First-principles data

With ωB97X-D3(BJ), we obtain for gaseous TiBr2⁻ (quartet, anion of: titanium dibromide) (remark: a ground state's spin is unsure) a zero-point energy EZP of 0.033 eV.
With ωB97X-D3(BJ), we obtain for gaseous Zr(MeCp)(OMe)⁺ (doublet, cation of: methoxo(methylcyclopentadienyl)zirconium) a zero-point energy EZP of 4.187 eV.
With ωB97X-D3(BJ), we obtain for gaseous RuOCl (name: chlorooxoruthenium) (remark: a ground state's spin is unsure) a zero-point energy EZP of 0.098 eV.
Calculations on gaseous TaHF2⁺ (doublet, cation of: difluorohydridotantalum) with ωB97X-D3(BJ) yield a zero-point energy EZP of 0.293 eV.
Calculations on gaseous BeMe⁺ (singlet, cation of: methylberyllium) with ωB97X-D3(BJ) yield a zero-point energy EZP of 0.970 eV, a smallest harmonic wavenumber of 684 cm^-1 and a highest harmonic frequency of 3146 cm^-1.
Calculations on gaseous AsCl2⁺ (singlet, cation of: arsenic dichloride) with ωB97X-D3(BJ) yield a zero-point energy EZP of 0.076 eV.
With ωB97X-D3(BJ), we obtain for gaseous Ti(C5Me5)(OMe)⁻ (doublet, anion of: methoxo(pentamethylcyclopentadienyl)titanium) (remark: a ground state's spin is unsure; more diffuse functions might bind the anion more) a zero-point energy EZP of 7.141 eV.
With ωB97X-D3(BJ), we obtain for gaseous BH2(OH2)⁻ (singlet, in loosely held pieces, anion of: aquadihydridoboron) a zero-point energy EZP of 0.934 eV, a smallest harmonic wavenumber of 122 cm^-1 and a highest harmonic frequency of 4061 cm^-1.